Computed values

Calculations on BaZnAsF (P4/nmm) (at 300 K) with r2SCAN yield a phonon frequency at which cumulative κ_lat reaches 50% of the total of 51 cm-1 and a phonon frequency at which cumulative κ_lat reaches 90% of the total of 109 cm-1.

With r2SCAN, we obtain for beta-NaFeO2-type zinc germanium dinitride (calculated at 300 K) a phonon frequency at which cumulative κ_lat reaches 50% of the total of 73 cm-1 and a phonon frequency at which cumulative κ_lat reaches 90% of the total of 131 cm-1.

Calculations on TiFe4Si3 (titanium iron silicide) (P4/mmm, #123) (calculated at 300 K) with r2SCAN yield a phonon frequency at which cumulative κ_lat reaches 50% of the total of 203 cm-1 and a phonon frequency at which cumulative κ_lat reaches 90% of the total of 319 cm-1.

Calculations on BaCaMgSbAs (Cmc21) (at 300 K) with r2SCAN+rVV10 yield a phonon frequency at which cumulative κ_lat reaches 50% of the total of 41 cm-1 and a phonon frequency at which cumulative κ_lat reaches 90% of the total of 100 cm-1.

Calculations on InHf3F15 (indium hafnium fluoride) (R-3c, #167) (calculated at 600 K) with r2SCAN yield a phonon frequency at which cumulative κ_lat reaches 50% of the total of 65 cm-1 and a phonon frequency at which cumulative κ_lat reaches 90% of the total of 190 cm-1.

Calculations on AlGeP (P3m1) (at 300 K) with r2SCAN yield a phonon frequency at which cumulative κ_lat reaches 50% of the total of 73 cm-1 and a phonon frequency at which cumulative κ_lat reaches 90% of the total of 175 cm-1.

Calculations on Sr2Cu(PO4)2 (C2/m, #12) (calculated at 600 K) with r2SCAN yield a phonon frequency at which cumulative κ_lat reaches 50% of the total of 65 cm-1 and a phonon frequency at which cumulative κ_lat reaches 90% of the total of 336 cm-1.

With r2SCAN, we obtain for chalcopyrite CuBSe2 (calculated at 300 K) a phonon frequency at which cumulative κ_lat reaches 50% of the total of 45 cm-1 and a phonon frequency at which cumulative κ_lat reaches 90% of the total of 118 cm-1.